Calculated properties

double perovskite WNiCa2O6 by GGA-PBE -> formation energy -2.32 eV/atom
CuMnAsS (Cmcm) by r²SCAN -> calculated band gap 0.34 eV
platinum dibromide (PtBr2) (R-3m) by r2SCAN+rVV10 -> net magnetic moment 0.00 μB/atom
MoScI2Br4 (Pmma) by r2SCAN+rVV10 -> volume 32.8 Å³/atom
Cu2Li13N5 (P6/mmm) by r²SCAN -> calculated band gap 0.57 eV
Bi2CdBa (I4/mmm) by r2SCAN+rVV10 -> formation energy -0.67 eV/atom
zircon-type NbBO4 by r²SCAN -> density 5.23 g/cm³, energy above competing phases -53 meV/atom, cohesive energy 6.80 eV/atom; vs expt.: density 5.27 g/cm³ (zircon type, X-ray density)
Pd2Se3Cl (P-1) by r2SCAN+rVV10 -> formation energy -0.41 eV/atom